Simulation summary

Crystal  Space group  Case  Functional  Remark  Result
Sn2GeSe6  -  2D sheet, in-plane ε_xx = ε_yy = +0.5%  PET-MAD-S 1.6 (machine-learned potential)  -  ΔE vs. the undeformed cell 0.577 meV per atom; average in-plane stress (tensile positive) 0.444 N/m
tetragonal BaLi2SiO4  I-42m, #121  +2% biaxial (100) strain at constant perpendicular cell length  PET-OMat-S (machine-learned potential)  -  ΔE vs. the undeformed cell 5.200 meV per atom; average in-plane stress (σ_xx + σ_yy)/2 (tensile > 0) 3.072 GPa
SrLaPt2P2  P-3m1  +2% biaxial strain in the (0001) plane  PET-OMat-S (machine-learned potential)  -  ΔE vs. the undeformed cell 10.88 meV per atom; average in-plane stress (σ_xx + σ_yy)/2 (tensile > 0) 3.922 GPa
monoclinic InLaCa2S4  P2/m, #10  +2.4% equibiaxial strain in (001)  PBEsol  -  ΔE vs. the undeformed cell 5.721 meV per atom; average in-plane stress (σ_xx + σ_yy)/2 (tensile > 0) 1.555 GPa
Ti2CoNiSi2  R3m  +3% biaxial strain in the (0001) plane, other dimensions held  PBEsol  -  ΔE vs. the undeformed cell 25.76 meV per atom; average in-plane stress (σ_xx + σ_yy)/2 (tensile > 0) 9.012 GPa
tetragonal Cu4Ti3  I4/mmm, #139  uniaxial strain ε = -0.75% along [110]  PET-OMat-S (machine-learned potential)  -  ΔE vs. the undeformed cell 0.532 meV per atom; uniaxial normal stress (compression negative) -1.557 GPa
tetragonal Hf3Sr4O10  I4/mmm, #139  +1% equibiaxial strain in (110)  MACE-MPA-0 (machine-learned potential)  -  ΔE vs. the undeformed cell 2.434 meV per atom; average in-plane stress (σ_xx + σ_yy)/2 (tensile > 0) 2.609 GPa
trigonal GaBN2  P3m1, #156  -1% equibiaxial strain in (0001)  MACE-MPA-0 (machine-learned potential)  -  ΔE vs. the undeformed cell 2.343 meV per atom; average in-plane stress (σ_xx + σ_yy)/2 (tensile > 0) -4.400 GPa
orthorhombic Li2SiO3  Cmc21, #36  uniaxial strain ε = +3.6% along [010]  LDA  -  ΔE vs. the undeformed cell 4.250 meV per atom; uniaxial normal stress (compression negative) 3.975 GPa
cubic ordered HgS0.25Te0.75  P-43m, #215  +1.5% biaxial (001) strain at constant perpendicular cell length  Stillinger-Weber (force field)  -  ΔE vs. the undeformed cell 4.397 meV per atom; average in-plane stress (σ_xx + σ_yy)/2 (tensile > 0) 1.460 GPa
Ge3SnSe2Te2  P4mm  -0.8% uniaxial strain along [110]  r²SCAN  -  ΔE vs. the undeformed cell 0.878 meV per atom; uniaxial normal stress (compression negative) -1.204 GPa
trigonal Ga6P2AsSb3  P3m1, #156  +2% equibiaxial strain in (0001)  MS-B86bl  -  ΔE vs. the undeformed cell 9.542 meV per atom; average in-plane stress (σ_xx + σ_yy)/2 (tensile > 0) 2.832 GPa
monoclinic C16H10HgN4S4  C2, #5  -0.8% equibiaxial strain in (001)  PET-OMAD-S+D3(BJ) (machine-learned potential)  -  ΔE vs. the undeformed cell 0.104 meV per atom; average in-plane stress (σ_xx + σ_yy)/2 (tensile > 0) -0.198 GPa
monoclinic ZnBeCu4Ge2Se6Te2  Pm, #6  -1.6% equibiaxial strain in (001)  BEEF-vdW  -  ΔE vs. the undeformed cell 4.272 meV per atom; average in-plane stress (σ_xx + σ_yy)/2 (tensile > 0) -1.794 GPa
ZnCd4S4Se  P1  -1% uniaxial strain along [010]  PET-OMAD-S (machine-learned potential)  -  ΔE vs. the undeformed cell 0.415 meV per atom; uniaxial normal stress (compression negative) -0.536 GPa
InAl7N2P6  Pmm2  -1.2% uniaxial strain along [010]  r²SCAN  -  ΔE vs. the undeformed cell 1.324 meV per atom; uniaxial normal stress (compression negative) -1.935 GPa
tetragonal W4Nb5  I4/mmm, #139  -1.5% biaxial (001) strain at constant perpendicular cell length  MACE-MPA-0 (machine-learned potential)  -  ΔE vs. the undeformed cell 15.37 meV per atom; average in-plane stress (σ_xx + σ_yy)/2 (tensile > 0) -9.972 GPa
Ag2Zn2AlGaSe6  P1  -1.5% uniaxial strain along [010]  PBEsol  -  ΔE vs. the undeformed cell 1.027 meV per atom; uniaxial normal stress (compression negative) -0.922 GPa
orthorhombic MgCaSr2Cl8  Cmmm, #65  +2% biaxial (100) strain at constant perpendicular cell length  r²SCAN  -  ΔE vs. the undeformed cell 4.935 meV per atom; average in-plane stress (σ_xx + σ_yy)/2 (tensile > 0) 1.510 GPa
Ti3TaC3  Cmcm  -1.6% biaxial strain in the (010) plane  GFN1-xTB (tight binding)  -  ΔE vs. the undeformed cell 8.432 meV per atom; average in-plane stress (σ_xx + σ_yy)/2 (tensile > 0) -8.454 GPa
trigonal Sc2CI2  P-3m1, #164  -1.5% biaxial (0001) strain at constant perpendicular cell length  vdW-DF3-opt1  -  ΔE vs. the undeformed cell 5.683 meV per atom; average in-plane stress (σ_xx + σ_yy)/2 (tensile > 0) -2.710 GPa
Ti2W7  P-3m1  +3.6% uniaxial strain along [1-100], other dimensions held  EAM (force field)  -  ΔE vs. the undeformed cell 24.92 meV per atom; uniaxial normal stress (compression negative) 13.08 GPa
trigonal Bi10NbTiLa6  P-31m, #162  +1% equibiaxial strain in (0001)  PBEsol  doubtful  ΔE vs. the undeformed cell 1.411 meV per atom
Co2Pt2Cu3  C2/m  +1.5% biaxial strain in the (001) plane, other dimensions held  PBEsol  doubtful  ΔE vs. the undeformed cell 8.006 meV per atom
triclinic PtNi3Pd8  P1, #1  uniaxial strain ε = -0.8% along [100]  PET-OMat-S (machine-learned potential)  -  ΔE vs. the undeformed cell 0.214 meV per atom; uniaxial normal stress (compression negative) -0.610 GPa
orthorhombic InAgTeS  I212121, #24  uniaxial strain ε = -1% along [100]  PET-MAD-S 1.6+D3(BJ) (machine-learned potential)  -  ΔE vs. the undeformed cell 0.139 meV per atom; uniaxial normal stress (compression negative) -0.157 GPa
orthorhombic Pb3HgSe2Te2  Cmmm, #65  -2.4% equibiaxial strain in (010)  PBEsol  doubtful  ΔE vs. the undeformed cell 16.01 meV per atom
orthorhombic IrF4  Fdd2, #43  -1% equibiaxial strain in (100)  MACE-MPA-0 (machine-learned potential)  doubtful: it relaxed to a cell whose proportions differ from the given one's by over 8%  ΔE vs. the undeformed cell 0.294 meV per atom; average in-plane stress (σ_xx + σ_yy)/2 (tensile > 0) -0.340 GPa
SrMoS4  I41/amd  +3% biaxial strain in the (001) plane  PET-OMat-S+D3(BJ) (machine-learned potential)  -  ΔE vs. the undeformed cell 8.484 meV per atom; average in-plane stress (σ_xx + σ_yy)/2 (tensile > 0) 1.491 GPa
rhombohedral TaLaBa2O6  R-3, #148  uniaxial strain ε = -0.75% along [1-100]  MACE-MPA-0 (machine-learned potential)  -  ΔE vs. the undeformed cell -0.569 meV per atom; uniaxial normal stress (compression negative) 0.038 GPa
K5AgO2Se  P4/mmm  +2% uniaxial strain along [001]  r²SCAN  -  ΔE vs. the undeformed cell 1.813 meV per atom; uniaxial normal stress (compression negative) 0.974 GPa
C15 Cr2Zr  Fd-3m, #227  +3% biaxial (111) strain at constant perpendicular cell length  PET-OMAD-S (machine-learned potential)  -  ΔE vs. the undeformed cell 26.75 meV per atom; average in-plane stress (σ_xx + σ_yy)/2 (tensile > 0) 9.529 GPa